DFT results

Q: What does DFT (LDA) give for perovskite-type BaTiO3 in which lead replaces 4 of the barium atoms in 8 formula units (one stress-free SQS supercell, P42mc symmetry, apc ≤ bpc ≤ cpc) (remark: not checked against measurements; includes local shifts around the defects)?
A: The mean polar displacement of Ti along a is 0.000 Å, the mean polar displacement of Ti along b is 0.000 Å and the mean polar displacement of Ti along c is 0.193 Å.

Task: estimate the r2SCAN+rVV10 result for rutile TiO2 with 1 La for Ti and 1 Sb for Ti in 16 formula units (lowest arrangement found, stress-free, space group P1, the ideal rutile cell's axes a ≤ b) (remark: not checked against measurements; the rutile cell is partly reconstructed; the rutile cell can't hold a distortion that may lower it; undoped rutile TiO2 comes out much too soft; includes local shifts around the defects).
Answer: mean polar displacement of Ti along a 0.058 Å, mean polar displacement of Ti along b 0.002 Å and mean polar displacement of Ti along c 0.030 Å